Simulation summary

According to vdW-DF-cx, Cu3Au-type Ni₃Sn (+3% biaxial strain parallel to (001)) (remark: without LO-TO splitting) has a highest-frequency Γ mode without LO–TO splitting of 255 cm-1.
At the PBEsol level, Pd8 Zn1 (I4/mmm) (remark: without LO-TO splitting) shows a highest-frequency Γ mode without LO–TO splitting of 214 cm-1.
At the LDA level, Ga2 Se2 Te1 (R3̄m) (cell parameters taken from Sb₂Se₂Te) (remark: without LO-TO splitting) shows a highest-frequency Γ mode without LO–TO splitting of 186 cm-1.
At the HSE06 level, As4 La3 Y1 (Cmmm) (remark: without LO-TO splitting) shows a highest-frequency Γ mode without LO–TO splitting of 185 cm-1.